Computed values

HgIn2Te2 (P21/m) was studied in derived from our DFT code (r2SCAN) and from the RPA on formation and cohesion (on r2SCAN's orbitals), where its RPA–DFT formation energy discrepancy equals 0.056 eV per atom.
hexagonal Ta3V7Si6 (P-62m) was studied in derived from our DFT code (r2SCAN) and from the RPA on formation and cohesion (on r2SCAN's orbitals), where its RPA–DFT formation energy discrepancy equals 0.086 eV per atom.
Within derived from our DFT code (r2SCAN) and from the RPA on formation and cohesion (on r2SCAN's orbitals), C49 HfSi2 (Cmcm) is found to have a RPA–DFT formation energy discrepancy of 0.082 eV per atom.
Within derived from our DFT code (r2SCAN) and from the RPA on formation and cohesion (on r2SCAN's orbitals), TiV2 (P6/mmm) is found to have a RPA–DFT formation energy discrepancy of 0.008 eV per atom.
Within derived from VASP (r2SCAN) and from the RPA on formation and cohesion (on r2SCAN's orbitals), Y3SiS2 (Immm) is found to have a RPA–DFT formation energy discrepancy of 0.022 eV per atom.
Within derived from our DFT code (r2SCAN) and from the RPA on formation and cohesion (on r2SCAN's orbitals), Y3RuIn (Pm-3m) is found to have a RPA–DFT formation energy discrepancy of 0.126 eV per atom.
NaCl-type LaS was studied in derived from VASP (r2SCAN) and from the RPA on formation and cohesion (on r2SCAN's orbitals), where its RPA–DFT formation energy discrepancy equals 0.138 eV per atom.
orthorhombic Zr2Co2Zn (Immm) was studied in derived from VASP (r2SCAN) and from the RPA on formation and cohesion (on r2SCAN's orbitals), where its RPA–DFT formation energy discrepancy equals 0.017 eV per atom.